Within ωB97M-V//r2SCAN+rVV10, Cl/m-ZrO$_{2}$($\bar{1}$11), hydroxylated, 4.5 bridging OH nm⁻² (0.75 adsorbates per nm²) (remark: not checked against measurements) is found to have an electronic adsorption energy ΔE$_{ads}$, exothermic negative of -1.22 eV and an energy of adsorption from half an isolated Cl$_{2}$ molecule of 0.03 eV.
InMe3 adsorbed on hydroxylated bixbyite Y2O3(111), with 3.1 bridging OH per nm² (undissociated, 0.52 molecules/nm²) was studied in RPBE-D3//r2SCAN+rVV10 (remark: not checked against measurements), where its electronic adsorption energy ΔE$_{ads}$, exothermic negative equals -1.54 eV.
atomic Cl adsorbed on bare NiSi(010), in the setting Pnma, whose b is the shortest axis (0.89 adsorbates per nm²) was studied in RPA@PBEsol//r2SCAN+rVV10 (remark: not checked against measurements; the thin slab distorts; the surface is metastable, as it has a lower form), where its electronic adsorption energy ΔE$_{ads}$, exothermic negative equals -3.37 eV.
Si$_{2}$H$_{6}$/W(110), clean surface (undissociated, 0.88 molecules/nm²) was studied in rev-vdW-DF2 (remark: the same calculation in r2SCAN+rVV10 missed its lab check; partly dissociated, with a bond stretched by over 18%; at best metastable, as a reacted form is lower in r2SCAN+rVV10), where its electronic adsorption energy ΔE$_{ads}$, exothermic negative equals -4.71 eV.
OH on the bare (110) surface of rutile SnO$_{2}$ (undissociated, 0.78 molecules/nm²) was studied in rev-vdW-DF2//r2SCAN+rVV10 (remark: not checked against measurements; depends on the slab's thickness), where its electronic adsorption energy ΔE$_{ads}$, exothermic negative equals -1.76 eV.
Within rev-vdW-DF2, HNMe2 adsorbed on TiN(111), with a full layer of O in the places of the next N, and H on one O in three (undissociated, 1.08 molecules/nm²) (remark: not checked against measurements; an idealized termination; at best metastable, as a reacted form is lower in r2SCAN+rVV10) is found to have an electronic adsorption energy ΔE$_{ads}$, exothermic negative of -0.95 eV.
Within r2SCAN+rVV10//rev-vdW-DF2, adsorbed Ru(CO)$_{5}$ on Al-terminated RuAl(100) (remark: the same calculation in rev-vdW-DF2 missed its lab check) is found to have an adsorbate binding energy (negative = attractive) of -2.30 eV and a formation energy taking Ru(s), CH$_{4}$(g), H$_{2}$O(g) and H$_{2}$(g) as the reference states of 9.42 eV.
tricarbonyl(2,3-dimethylbutadiene)ruthenium adsorbed on bare monoclinic WO3(001) (undissociated, 0.92 molecules/nm²) was studied in RPBE-D3//r2SCAN+rVV10 (remark: not checked against measurements), where its electronic adsorption energy ΔE$_{ads}$, exothermic negative equals -0.75 eV.
SiO on the (110) surface of molybdenum precovered with 16.9 silicon atoms per nm² (slab cell with a surface area of 1.12 nm²) was studied in r2SCAN+rVV10//rev-vdW-DF2 (remark: the same calculation in rev-vdW-DF2 missed its lab check on clean surfaces), where its adsorbate binding energy (negative = attractive) equals -2.23 eV and its weakening of adsorption relative to the clean surface (positive if weaker) equals 1.56 eV.
Within RPBE//rev-vdW-DF2, CH$_{3}$CH(CH$_{3}$)CH$_{3}$ adsorbed at the Ru/Si-terminated (110) face of CsCl-type RuSi (remark: the same calculation in rev-vdW-DF2 missed its lab check) is found to have an adsorbate binding energy (negative = attractive) of 0.24 eV and a formation energy w.r.t. CH$_{4}$(g) + H$_{2}$(g) of 2.61 eV.
Within HSE06-D3//r2SCAN+rVV10, atomic F adsorbed on bare α-quartz SiO2(0001), closed by siloxane bridges (coverage 0.70 per nm²) (remark: not checked against measurements; a bond of the surface opens) is found to have an electronic adsorption energy ΔE$_{ads}$, exothermic negative of -1.83 eV and an energy of adsorption from half an isolated F$_{2}$ molecule of -1.06 eV.
Cl$_{2}$(ads) on surface-fluorinated α-phase Al$_{2}$O$_{3}$(0001) with 15.3 bridging F per 100 Å² (undissociated, 0.73 molecules/nm²) was studied in HSE06-D3//r2SCAN+rVV10 (remark: not checked against measurements), where its electronic adsorption energy ΔE$_{ads}$, exothermic negative equals -0.23 eV.